(111) face of bare rhodium, ordered monolayer of the amine C6H7N (R-NH2 → RNH2*, R = phenyl)
functional: BEEF-vdW on rev-vdW-DF2 geometries
remark: this kind of calculation missed its lab check; at one density or more, not every molecule is bonded to the surface
surface density that minimises the energy per adsorbed molecule (3.22, 4.02 and 4.6 compared): 3.22 molecules/nm²